DFT-PBEsol gives the Zr-Ti-Zn-In compound ZrTi<sub>2</sub>ZnIn<sub>2</sub> (#139) a v<sub>L</sub> (polycrystal) of 4.990 km s⁻¹, an isotropic aggregate V<sub>S</sub> of 2.714 km s⁻¹ and a Θ<sub>D</sub> (elastic) of 342.7 K.

PBEsol+D3(BJ) predicts that chalcopyrite AuInTe<sub>2</sub> (at the lattice parameters of AgInTe<sub>2</sub>) has a theoretical band gap of 0.00 eV.

As measured, SnS2 (P-3m1) has a band gap of 2.21 eV (single crystal, grown by chemical vapor transport). hybrid DFT (HSE06) predicts that stannic sulfide (#122) has a theoretical band gap of 3.02 eV.

DFT (r2SCAN) gives the rubidium potassium cadmium oxide RbKCdO<sub>2</sub> (#107) an electron effective mass m* of 0.71 m_e.